Computed values

At the DFT-r2SCAN level, In₂PbFeCl₆ in R3̄ (uniaxially strained by -0.8% along [112̄0]) shows a magnetic moment of 0.40 μ_B/atom. According to TM, NiRhPdGa in F4̄3m (+2% biaxial (001) strain at constant perpendicular cell length) has a magnetic moment of 0.25 μ_B/atom. At the r2SCAN-L level, In6N2P3Sb in Pm (+1% biaxial strain in the (010) plane) shows an average DOS within approximately ±0.4 eV of the Fermi level of 0.102 states/eV per atom. According to EAM (force field), Ti₂Cu₃ in P4/nmm (applied [100]–[001] shear of +3.38%) has a ΔE vs. the undeformed cell of 3.881 meV/atom and a shearing stress (τ) of 2.588 GPa. According to SevenNet-l3i5 (machine-learned potential), Sr₄HgPb₂ in R3̄m (remark: without LO-TO splitting) has a highest phonon wavenumber at q = 0 (without LO–TO splitting) of 98 1/cm. At the DFT-r2SCAN level, Rb₂LaBiS₄ in P2/m (at 1 GPa) shows a calculated minimum direct energy gap of 2.552 eV. According to PET-OMat-S (machine-learned potential), MnPtNiGa in F4̄3m has a formation energy per atom of -0.39 eV/atom. At the DFT (LDA) level, Ti3MoRu3Co in P4mm shows a magnetic moment of 0.19 μ_B/atom. At the PET-MAD-S 1.6 (machine-learned potential) level, Mg₂Zn₅S₄Se₃ in R3m shows a formation energy per atom of -1.11 eV/atom. According to PET-OMat-S (machine-learned potential), Ti₂MnPt₂CoAl₂ in P4̄m2 has a Hill shear modulus of 75.37 GPa, a Hill-averaged Young's modulus of 198.1 GPa, an elastic tensor component C11 of 292.1 GPa, an elastic tensor component C12 of 93.13 GPa, an elastic tensor component C13 of 146.6 GPa and an elastic tensor component C33 of 245.3 GPa. At the DFT-HSE06 level, Tl4HClBr2 in P2/m (on the lattice of Cs4HClBr2) shows a calculated minimum direct energy gap of 2.549 eV. At the DFT-HSE06 level, BeCu₂ZrS₄ in C2 shows a calculated Eg of 2.34 eV.